First-principles data

Task: estimate the r2SCAN result for V4Li3NaO12 in C2.
Answer: average electron effective mass 11.00 m0

Task: estimate the r²SCAN+rVV10 result for C7H7MnN7O in Cc.
Answer: average electron effective mass 8.30 m0

Task: estimate the r²SCAN+rVV10 result for C3H5N5O2 in C2/c.
Answer: average electron effective mass 8.90 m0

Q: What does r²SCAN+rVV10 give for 12R-PbI2?
A: The average electron effective mass is 0.39 m0.

Q: What does r²SCAN+rVV10 give for ReWAlO8 in P3m1?
A: The average electron effective mass is 7.40 m0.

Q: What does r²SCAN+rVV10 give for SnPuCsSe3 in P21/m?
A: The average electron effective mass is 4.90 m0.

Q: What does r2SCAN give for NaHg2GaF8 in P2/m?
A: The average electron effective mass is 0.52 m0.

Task: estimate the r²SCAN+rVV10 result for Zn3PBr2Cl in Pm.
Answer: average electron effective mass 0.28 m0

Task: estimate the r2SCAN result for TaRhSr2O6 in I4/m.
Answer: average electron effective mass 0.48 m0

Task: estimate the r²SCAN+rVV10 result for Rb2TlTaSe4 in I-42m.
Answer: average electron effective mass 1.10 m0

Q: What does r2SCAN give for CmClF2 in Cmcm?
A: The average electron effective mass is 16.00 m0.

Q: What does r2SCAN give for SnSr4O6 in R-3c?
A: The average electron effective mass is 0.37 m0.

Task: estimate the r²SCAN+rVV10 result for Sn3Na2Cl8 in C2/m.
Answer: average electron effective mass 0.71 m0

Task: estimate the r2SCAN result for CsC2N7O6 in P-1.
Answer: average electron effective mass 20.00 m0

Q: What does r2SCAN give for GaAcSr2O5 in I4/mcm?
A: The average electron effective mass is 0.38 m0.

Task: estimate the r²SCAN+rVV10 result for PtK2I2Br4 in I4/mmm.
Answer: average electron effective mass 0.41 m0

Q: What does r2SCAN give for AgAl2O6P in C2/c?
A: The average electron effective mass is 0.53 m0.

Task: estimate the r²SCAN+rVV10 result for C8H10N4O5 in P-1.
Answer: average electron effective mass 5.30 m0

Task: estimate the r2SCAN result for AcCrPoO6 in P-31c.
Answer: average electron effective mass 2.20 m0

Q: What does r2SCAN give for Ti3AlRbO8 in Cm?
A: The average electron effective mass is 3.50 m0.

Task: estimate the HSE06 result for tetragonal spinel Rh2CuO4.
Answer: average electron effective mass 2.70 m0

Q: What does r²SCAN+rVV10 give for PuPa2K3Se6 in C2/m?
A: The average electron effective mass is 6.80 m0.

Q: What does r2SCAN give for olivine-type Mg2GeS4?
A: The average electron effective mass is 0.63 m0.

Q: What does r2SCAN give for HfSrK2H8 in I-4?
A: The average electron effective mass is 0.85 m0.

Task: estimate the r²SCAN+rVV10 result for AlCsP2Se2S5 in C2.
Answer: average electron effective mass 0.86 m0

Task: estimate the r2SCAN result for Os2NbTaLi2Si2 in P-4m2.
Answer: average electron effective mass 0.33 m0

Task: estimate the r²SCAN+rVV10 result for Rb2CuGeCl5 in Cmc21.
Answer: average electron effective mass 0.87 m0

Q: What does r²SCAN+rVV10 give for TlCl4 in C2/m?
A: The average electron effective mass is 1.70 m0.

Task: estimate the r²SCAN+rVV10 result for NaRbB2Cl8 in R-3m.
Answer: average electron effective mass 0.85 m0

Task: estimate the r²SCAN+rVV10 result for C12H12BN8Tl in P-1.
Answer: average electron effective mass 4.90 m0

Q: What does r²SCAN+rVV10 give for CsAgBiCl6 in C2?
A: The average electron effective mass is 36.00 m0.

Q: What does r2SCAN give for Sr2HoRuO6 in P21/c?
A: The average electron effective mass is 0.99 m0.